First-principles data

- beta-AgMgSb in P4/nmm, substitutional Si on the Sb site (Si_Sb), on 1 of 8 sublattice sites: revPBE density of states within about 0.4 eV of the Fermi level 0.315 states/eV per atom